Compound & Space group & System & Functional & Result \\
\hline
GeSi₂N₄ & P2₁/m & neutral Si vacancy defect (v_Si) (site 1 of 2), relative to the pure elements, supercell of 28 atoms & PET-OMat-S (machine-learned potential) & formation energy 11.24 eV \\
C49-titanium disilicide & - & (100) face, 8.9-Å-thick slab & WC & electronic DOS in a window of about ±0.2 eV centered on the Fermi energy 0.579 states/eV per atom \\